Simulation summary

monoclinic PtAgO2 (P2/m) / r²SCAN / mean distance from Pt to its 4 nearest neighbours: 2.029 Å